1. Ca$_2$GaSi(110) surface [Amm2, #38], film 8.9 angstroms in thickness: MACE-MPA-0 (machine-learned potential) γ$_{surf}$ 0.7 J m-2